DFT results

c-elemental silicon, antimony-tellurium pair (Sb_Si–Te_Si), total spin moment of 0 μB in the +1 charge state and 1 μB in the 0 charge state | r²SCAN (remark: it has rearranged away from the named sites; depends on the cell's size; such values missed their lab check) | relaxation energy in charge state +1, from the equilibrium geometry of charge state 0 0.03 eV | Huang–Rhys factor in charge state +1, starting from the geometry of charge state 0 1.4 | effective phonon energy ħΩ in charge state +1, along the +1/0 configuration coordinate 20 meV | relaxation energy in charge state 0, from the equilibrium geometry of charge state +1 0.03 eV | Huang–Rhys factor in charge state 0, starting from the geometry of charge state +1 1.3 | effective phonon energy ħΩ in charge state 0, along the +1/0 configuration coordinate 19 meV
gas-phase ligand exchange Ni(EtCp)2 + AlCl3 → Ni(EtCp)Cl + Al(EtCp)Cl2 | PBE0-D3(BJ)//ωB97X-D3(BJ) (remark: not checked against measurements) | ΔH_rxn at 298 K 42.8 kJ/mol
BHF2* → BHF* + F* on Ir(100) | optB88-vdW//rev-vdW-DF2 (remark: the same calculation in rev-vdW-DF2 missed its lab check; the path may rise further; only an estimate, as no saddle converged; a reactant or product has no intact minimum; further bonds break past the saddle) | ETS relative to the gas-phase reactant -0.23 eV
polar o-HfO2 with 6.25% of the cations replaced by La and 1.56% of the O sites left vacant as compensation, film orientation (111), -2% biaxial strain, single quasi-random Hf30La2O63 supercell, lowest unconstrained path located for switching 32 formula units | LDA (remark: not checked against measurements) | ferroelectric switching energy barrier 44.0 meV per formula unit
ZrO2 in the monoclinic P21/c structure, Mg content 3.12% of cation sites, oxygen-vacancy content 1.56% compensating and 3.12% uncompensated, per oxygen site, 0 GPa, Zr31MgO61 quasirandom supercell, single configuration | LDA (remark: not checked against measurements) | mean static relative permittivity at constant strain 19.8 | mean high-frequency relative permittivity 6.08 | lowest principal static dielectric constant at constant strain 16.5 | intermediate principal value of the clamped static dielectric tensor 20.7 | largest principal static dielectric constant at fixed strain 22.1
substrate-free ZrO2 film 6 cation layers thick, cut parallel to the (101) plane of the tetragonal P42/nmc crystal, planes indexed in a 3.6 Å × 3.6 Å × 5.2 Å cell, no surface passivation, 2 substitutional In (Zr site, top cation layer) and 1 vacant O site per 45 Å² cell | r²SCAN on r²SCAN+rVV10 geometries (remark: the same calculation in r2SCAN+rVV10 missed its lab check; the doped film is only metastable with the dopants in the middle; includes a rearrangement of a face with the dopants in the middle) | segregation energy of In from the film's middle, negative if favorable -0.568 eV per In
α-cristobalite SiO2(101) slab with 4.9 single Si–OH groups per square nanometer of surface, reaction Si-O-H* + SiH3(NiPr2) → Si-O-SiH3* + HNiPr2 (next cycle's ligand exchange; following O-H* + SiCl4 → O-SiCl3* + HCl and then O-SiCl3* + H2O → O-SiCl2(OH)* + HCl and then O-SiCl2(OH)* + H2O → O-SiCl(OH)2* + HCl and then O-SiCl(OH)2* + H2O → O-Si(OH)3* + HCl; the grafted Si is bonded to one O of the surface), 1.63 nm² supercell | r²SCAN+rVV10 (remark: this method missed its lab check on barriers; a higher saddle may lie on the way; a lower path may exist; the by-product is still bonded; the saddle covers only part of the step) | reverse barrier from the adsorbed products 0.19 eV
C (Fd-3m), Mg on C's site next to O on C's site, charge +2, spin 1, about C3v symmetry, nucleus: C with 3 C at 1.48 to 1.49 Å and 1 Mg at 1.87 Å, with the most spin, mean of 3 alike | HSE06 | A_iso(¹³C) 30.6 MHz | dipolar ¹³C hyperfine coupling constant T (A∥ = a_iso + 2T) 24.9 MHz | Voronoi spin population of the atom 0.402 electrons | l = 0 projected spin population in the atom's PAW sphere 0.017 electrons | p-orbital spin population in the atom's PAW sphere 0.268 electrons
P21/c Hf0.5Zr0.5O2 with Se substituting for 1.56% of the anions, 0 GPa, Hf16Zr16O63Se quasirandom supercell, single configuration | r²SCAN+rVV10 | mean static relative permittivity at constant strain 19.4 | lowest principal static dielectric constant at constant strain 15.9 | intermediate principal value of the clamped static dielectric tensor 20.3 | largest principal static dielectric constant at fixed strain 22.1
hexagonal lanthanum(III) oxide, hafnium-nitrogen pair (Hf_La–N_O), charge-state-specific ground-state geometry | DD-r²SCAN (remark: not checked against measurements) | relaxation volume in charge state 0 -2.9 Å^3 | strain derivative of the formation energy in charge state 0 under tensile biaxial strain in the (001) plane 94 meV/% | strain derivative of the defect formation energy under uniaxial tension along [100], charge state 0 18 meV/%
indium(III) phosphide (F-43m), Ge on In's site at the In core of the perfect 60° dislocation, Burgers vector 1/2⟨110⟩, line along ⟨110⟩, glide plane (111), core structure: glide set, with a 5/7 ring and a single period, one defect per 16.7 Å of line | HSE06 on r²SCAN geometries (remark: not checked against measurements; includes the potential of a charged line, which depends on the cell) | +1/-1 charge-state transition energy at the dislocation core, referenced to the bulk valence band edge 0.86 eV
β-Si3N4(0001) with 6.0 NH2/nm² and 6.0 NH/nm², band of the symmetric N-H stretch of NH2 bonded to Hf (the higher in wavenumber of 2 such; one mode per cell) at the reacting site before the step N-HfCl(NH2)2* + NH3 → N-Hf(NH2)3* + HCl (earlier: HfCl4 binds at N-H and loses Cl as HCl, then NH3 replaces the grafted group's Cl with NH2, releasing HCl (twice)), cell area 1.5 nm² | PBEsol (remark: such values missed their lab check in r2SCAN+rVV10) | wave number (harmonic) 3403 cm^-1
reaction Rh(EtCp)(cod)* + O* → Rh(cyclo[C(CHCH3)CHCHCHCH])(cod)* + OH* on Rh(111) precovered with 7.6 O per nm², 1.57 nm² cell, cod: 1,5-cyclooctadiene | RPBE//rev-vdW-DF2 (remark: includes a transfer of charge that depends on the cell, and is probably overstated; the layer has a lower arrangement that the search missed; the search may have missed a lower arrangement of the layer; a lower minimum lies just before the saddle) | barrier height from the separately adsorbed reactants 0.97 eV
tantalum heminitride (P-31m), dissolved In, Δμi ≤ 0 and vacancy E_f ≥ 0 as the only bounds on the rich limits, no limits from other compounds | RPBE on r²SCAN geometries (remark: not checked against measurements) | equilibrium interstitial diffusion activation energy Q in the Ta-rich limit, measured from its lowest-energy site 7.25 eV | equilibrium interstitial diffusion activation energy Q in the N-rich limit, measured from its lowest-energy site 8.43 eV
elementary step Ta(CH3)3Cl2* → Ta(CH3)3Cl* + Cl* on the Al termination of Al3Ta(110) at 17.2 nm⁻² H precoverage, surface cell area 1.4 nm² | harmonic transition-state theory on RPBE//rev-vdW-DF2 (remark: the surface itself rearranges; the layer rearranges into a higher form than its reference, and a lower one may exist; the barrier may be too high, as the path starts above the reactants' lowest state; the search may have missed a lower arrangement of the layer; may include a further rebuilding of the surface; may be too fast, as any rise to the separated fragments isn't counted; the reactant is unbound in this method, so this means little) | log10 of the rate constant of the forward reaction in s⁻¹ at 200 °C 3.2 | log10 of the rate constant of the forward reaction in s⁻¹ at 300 °C 4.9 | log10 of the rate constant of the forward reaction in s⁻¹ at 400 °C 6.2
bare amorphous Al2O3, surface Al atom (bonded to 4 O, and to O of the adsorbate; 1.1 Å below the adsorbate-free surface's top heavy atom) beside intact adsorbed MeOH, coverage 0.90 per nm² | PBEsol ΔSCF on r²SCAN+rVV10 geometries (remark: one small patch, and a learned potential made the glass; its calibration, in a metal, may not carry over; at best metastable, as a reacted form is lower) | Al 2p3/2 BE (vs. E_vac of the adsorbate-free surface, one-point calibration to experiment) 80.18 eV